Calculated properties

When the (10-10) surface of VAl5 (P6322) (12.6 Å film) is calculated with r2SCAN+D3(BJ) (remark: doubtful), the work function Φ is 3.9 eV. We ran vdW-DF3-opt1 on the (100) surface plane of BaNiZnAs2 (I-4m2) (8.2 Å thick layer) and found that its work function Φ is 4.0 eV. We ran WC on the (100) surface of MgPtGa3 (I4mm) (3.8 Å film) (remark: doubtful) and found that its work function Φ is 3.8 eV. We ran LDA on the (11-20) surface plane of O3-sodium titanium disulfide (13.9 Å thick layer) and found that its work function Φ is 3.9 eV. When the (001) surface of Ag2Te3 (Immm) (5.0 Å film) is calculated with HSE, the work function Φ is 5.6 eV. We ran GGA-PBEsol on the (11-20) surface plane of Ni2AuSn2 (P3m1) (4.3 Å thick layer) and found that its work function Φ is 4.6 eV. We ran HSE on a thin (11-20)-oriented layer of TiRhGe (film thickness ~9 Å, plane indexed on the ordered lattice, Ir replacing the outermost Rh atoms) and found that its work function Φ is 4.6 eV. When the (10-10) surface plane of dihafnium silicide (P-62m) (6.3 Å thick layer) is calculated with r²SCAN, the work function Φ is 4.0 eV. We ran AM05 on the (100) surface plane of Ca2Au2Cu (Immm) (4.2 Å thick layer) and found that its work function Φ is 2.9 eV. We ran HSE on the (110) surface plane of ScPtAgZn (F-43m) (11.3 Å thick layer) and found that its work function Φ is 4.1 eV. We ran LDA on the (001) surface plane of CoNi2Al2 (I4/mmm) (14.4 Å thick layer) and found that its work function Φ is 5.1 eV. When the (100) surface plane of Zr4NiS8 (C2/m) (4.2 Å thick layer) is calculated with GGA-PBEsol, the work function Φ is 4.8 eV. When the (100) surface plane of YNiSiN (P4/nmm) (9.0 Å thick layer) is calculated with GGA-PBEsol, the work function Φ is 3.6 eV. When the (110) surface plane of W5Ag2 (C2/m) (8.7 Å thick layer) is calculated with HSE, the work function Φ is 4.6 eV. When the (001) surface plane of Ni4Au2Si7 (C2/m) (22.4 Å thick layer) is calculated with LDA, the work function Φ is 4.9 eV. When the (111) surface plane of L12 MnPd3 (Pm-3m) (4.4 Å thick layer) is calculated with GGA-PBEsol, the work function Φ is 5.1 eV. When the (100) surface plane of HfCo4As2 (P42/mnm) (7.0 Å thick layer) is calculated with HISS (remark: doubtful), the work function Φ is 4.5 eV. When the (110) surface of Zr2Ni2GaSb (I-42d) (8.4 Å film) is calculated with r2SCAN+rVV10, the work function Φ is 4.0 eV. When the (100) surface plane of TiNi3Al4 (I4/mmm) (9.7 Å thick layer) is calculated with r2SCAN+rVV10, the work function Φ is 4.5 eV. We ran GGA-PBEsol on the (101) surface plane of CaTaGe (P4/nmm) (3.6 Å thick layer) and found that its work function Φ is 2.6 eV. We ran GGA-PBEsol on the (100) surface plane of HfZrTa2Si2 (I4mm) (3.8 Å thick layer) and found that its work function Φ is 4.0 eV. When the (110) surface plane of Ti3SiO (Cmcm) (9.0 Å thick layer) is calculated with HSE, the work function Φ is 3.6 eV. We ran r2SCAN+SOC on the (100) surface plane of SrMg2InSn (I4mm) (11.7 Å thick layer) (remark: doubtful: the k-mesh, or the interpolation on it, may be too coarse) and found that its work function Φ is 3.6 eV. When the (100) surface of H2V2O5 (C2/m) (11.9 Å film) is calculated with r²SCAN, the work function Φ is 5.4 eV.